Simulation summary

formula	space group	system	method	¹⁷O quadrupolar coupling constant C_Q [MHz]	spin density integrated over the atom's Voronoi cell [electrons]
alpha-quartz SiO₂	P3₂21	(As_Si + V_O) complex, charge 0, spin 1/2, about C1 symmetry, nucleus: O with 2 Si at 1.62 Å, 1.62 Å from the atom with the most spin, the lower in isotropic coupling's size of 2 such	r2SCAN on HSE06 geometries	-4.96	0.056